Ni₂CoAl₄ [P4/mmm] by PBEsol+SOC => net spin moment 0.09 μB/atom
CaFe₂B₂ [I4/mmm] by PBEsol+SOC => net spin moment 0.00 μB/atom